compound  case  method  remark  result
low-density non-crystalline InGaZnO4 (mass density 5.53 g/cm³)  O atom (of a hydroxyl; neighbours Ga at 1.92 Å (which has 4 O), Zn at 1.96 Å (4 O), Zn at 2.39 Å (5 O); H at 0.974 Å; 0.97 Å from the defect) at interstitial H (charge +1; as a hydroxyl; nearest metals Zn at 2.3 Å, Ga at 2.4 Å, Zn at 2.8 Å, Zn at 2.9 Å and Zn at 3.1 Å), 1 eV broadening, energy scale calibrated to ZnO's measured peak  r²SCAN with a full core hole  such values missed their lab check; a learned potential made the glass  X-ray absorption onset E_onset at the O K edge (0.25 Mb criterion) 534.16 eV; intensity-weighted mean energy of the O K-edge absorption (528–548 eV) 539.50 eV; 1st peak energy in O K-XANES (of 2 peaks) 536.2 eV; photon energy of O K-edge absorption peak 2 of 2 539.5 eV
gas-phase dissociative ionization e⁻ + B(O)Me → BMe⁺ + O + 2 e⁻  -  ωB97M-V//ωB97X-D3(BJ)  not checked against measurements  thermochemical threshold at 0 K 18.02 eV
RuO4 over W(110) half covered by a (2×1) O adlayer in threefold hollows  coverage 0.88 per nm², intact  rev-vdW-DF2  at best metastable, as a reacted form is lower in r2SCAN+rVV10  shortest bond from adsorbate O to surface W 1.90 Å
bare wurtzite ZnO(10-10)  ligand transfer O* + TiF4 → O-TiF3* + F*, which hands F to a top Zn atom (originally bonded to 3 O), 1.34 nm² cell  ωB97M-V//r²SCAN+rVV10  not checked against measurements; a higher saddle may lie on the way; the ligand ends on another atom; the saddle may be that of another motion  activation barrier relative to the adsorbed state 0.91 eV; energy of the transition state relative to the isolated reactants -1.55 eV; reverse barrier 0.95 eV
a-InGaZnO (In:Ga:Zn = 1:1:2)  Ga atom (neighbours O at 1.80, 1.82 and 1.86 Å; H at 1.68 Å; nearest metal Zn at 2.88 Å; 1.68 Å from the defect) at an O vacancy holding one H (charge +1; as H on metal; the missing O was bonded to 1 In, 1 Ga and 2 Zn; nearest metals Zn at 1.9 Å, Ga at 1.9 Å, In at 2.2 Å, Zn at 2.4 Å and In at 3.4 Å)  LAK ΔSCF on r²SCAN geometries  not checked against measurements; a learned potential made the glass; without the cell's charged background, about 0.2 eV higher per unit of positive charge  core-electron binding energy shift ΔCEBE of Ga 2p from the Ga mean in the defect-free film 0.03 eV
electron-induced fragmentation of a free Sb(OH) molecule into a singly charged antimony cation, neutral OH and 2 outgoing electrons  -  ωB97M-V//ωB97X-D3(BJ)  not checked against measurements; an atom's spin-orbit lowering may be too small  thermochemical threshold at 0 K 11.64 eV
Σ59 (7-13)[11-2] symmetric tilt grain boundary in fluorite NiSi2  -  r2SCAN  -  radius of the largest empty sphere, measured to the nearest atom center 2.38 Å
AuCd-type MoPt  -  r²SCAN with spin–orbit coupling + Boltzmann transport  the same calculation in r2SCAN missed its lab check  phonon-limited electrical resistivity along a at 673 K 42.9 uOhm cm; electrical resistivity due to phonon scattering at 673 K, current along b 35.7 uOhm cm; electron-phonon resistivity at 673 K along [001] 84.3 uOhm cm; ρ_ph,avg at 673 K (average over directions) 47.5 uOhm cm